{"formula": "Li4FeNbTe2O12", "sg": "No. 1", "xc": "r2SCAN+U", "largest sphere-integrated spin magnetisation [Bohr magnetons]": 3.97}
{"formula": "FeIr4Zn2Ge", "sg": "No. 123", "xc": "r2SCAN meta-GGA", "cell volume per atom [Å^3/atom]": 13.6}